Computed values

Calculations on a sheet of TaS2 with GGA-PBE yield a work function φ of 5.03 eV.
With PBE+D2, we obtain for a sheet of NbS2 (two layers, turned 180°, S over S) a work function φ of 5.38 eV.
Calculations on an isolated sheet of C (parallel-stacked bilayer with C in the hollow position) with rev-vdW-DF2 (remark: doubtful) yield a work function φ of 4.44 eV.
With PBE+rVV10L, we obtain for an isolated sheet of HfSeTe a work function φ of 4.81 eV.